Computed values

lanthanum scandate (LaScO3) [P-6m2, no. 187]; HSE06 hybrid DFT; unit-cell edge length a: 5.963 Å; c-axis lattice parameter: 3.007 Å; crystal density: 4.157 g/cm³; mean nearest-neighbour distance: 2.220 Å; average distance between Sc and its 6 nearest neighbours: 2.175 Å; vs experiment: LaScO3 (perovskite, Pnma): density 5.786 g/cm³ (from unit-cell volume)
Ni5Sn7 [I4mm], In substituting for Sn (site 3 of 3), 1 in 21; r2SCAN meta-GGA; unit-cell edge length a: 8.319 Å; c-axis lattice parameter: 6.280 Å; doped-site bond distance d_avg, averaged over the 5 nearest neighbours: 2.692 Å; volume change per atom: -0.287 %